Computed values

Within ωB97X-D3(BJ), gaseous BBr3(NHMe2) (name: tribromo(dimethylamine)boron) is found to have a largest Br-B-N angle of 108 degrees.